First-principles data

| formula | system | functional | remark | result |
|---|---|---|---|---|
| amorphous indium zinc oxide with an atomic In:Zn ratio of 2:1 | mean spectrum of 8 random O atoms, quenched sample no. 5, free of defects, convolved with a 1 eV broadening function, energies calibrated on the observed peak of ZnO | LAK with a full core hole on r2SCAN geometries | not checked against measurements; a learned potential made the glass | O K-edge XANES peak cross-section (only peak) 0.85 Mb |
| In-Ga-Zn oxide (amorphous, 3:1:1 metal atomic ratio) | O atom (neighbours Ga at 1.87 Å (which has 5 O), In at 2.03 Å (5 O), In at 2.03 Å (6 O)), quenched sample no. 7, free of defects, convolved with a 1 eV broadening function, energies calibrated on the observed peak of ZnO | r2SCAN with a full core hole | not checked against measurements; a learned potential made the glass | cross section at the 1st of 5 maxima in the O K-edge NEXAFS spectrum 0.76 Mb; maximum cross-section σ_max of O K-edge absorption peak 2 of 5 0.64 Mb; photoabsorption cross-section σ at the 3rd of 5 O K-edge peaks 0.87 Mb; oxygen K-edge X-ray absorption cross section at peak 4 of 5 0.46 Mb; oxygen K-edge X-ray absorption cross section at peak 5 of 5 0.39 Mb |